Computed values

With PBE+D3(BJ), we obtain for a two-dimensional crystal of ZrTiAs₂Br₂ (P2/m, #10) (1L) an energy of formation of -0.74 eV per atom.